Simulation summary

RbK2OCl (space group #127) / PBEsol / harmonic average of the effective mass of holes over crystal directions 1.067 m₀ / GH 11.83 GPa / aggregate Young's modulus Y (VRH) 29.76 GPa / elastic modulus C11 31.66 GPa / elastic modulus C12 14.41 GPa
SnV3C2Ge2 (space group Pmm2) / r2SCAN (remark: doubtful) / atomic volume 17.1 Å3/atom
Rb2PbZnF6 (rubidium lead zinc fluoride) (space group #225) / PET-MAD-S 1.6 (machine-learned potential) / polycrystalline longitudinal elastic wave velocity vl 4.019 km s⁻¹ / shear sound speed (polycrystalline) 1.958 km s⁻¹ / Debye temperature from elastic constants 252.9 K
Mo2GaC (molybdenum gallium carbide) (space group #187) / PBEsol / ΔHf -0.13 eV atom⁻¹
ZrRhPdPt intermetallic (space group #47) / PET-OMat-S (machine-learned potential) / GH 96.79 GPa / aggregate Young's modulus Y (VRH) 249.2 GPa / νH 0.287 / polycrystalline longitudinal elastic wave velocity vl 5.034 km s⁻¹ / shear sound speed (polycrystalline) 2.751 km s⁻¹ / Debye temperature from elastic constants 361.8 K
SiGe (space group Pmna) / r2SCAN / maximum zone-centre vibrational frequency of the computational cell 495.8 cm⁻¹
ScSbSe3 (space group #11), uniaxial ε_[100] = +2%, ε⊥ = 0 / optB86b-vdW / calculated minimum direct band gap 0.852 eV
Ga2NAs (space group #115) / r²SCANh (remark: doubtful: the k-mesh, or the interpolation on it, may be too coarse) / calculated VBM–CBM gap 0.23 eV